DFT results

[r²SCAN] CaPd2Au in P4/mmm: imaginary part of the interband dielectric function at 0.5 eV = 0.08, imaginary part of the interband dielectric function at 0.75 eV = 4.5, imaginary part of the interband dielectric function at 1 eV = 7.1, imaginary part of the interband dielectric function at 1.25 eV = 14, imaginary part of the interband dielectric function at 1.5 eV = 19, imaginary part of the interband dielectric function at 2 eV = 19
[r²SCAN] intermetallic Pt2AuIn4 in R-3m, rhombohedral: imaginary part of the interband dielectric function at 0.5 eV = 72, imaginary part of the interband dielectric function at 0.75 eV = 47, imaginary part of the interband dielectric function at 1 eV = 35, imaginary part of the interband dielectric function at 1.25 eV = 18, imaginary part of the interband dielectric function at 1.5 eV = 12, imaginary part of the interband dielectric function at 2 eV = 9.4
[r2SCAN+rVV10] AuBi2 in Fm-3m: imaginary part of the interband dielectric function at 3 eV = 9.0, imaginary part of the interband dielectric function at 5 eV = 6.1
[r²SCAN] Sc3MgAg2 in P4/mmm: imaginary part of the interband dielectric function at 3 eV = 6.9, imaginary part of the interband dielectric function at 5 eV = 5.9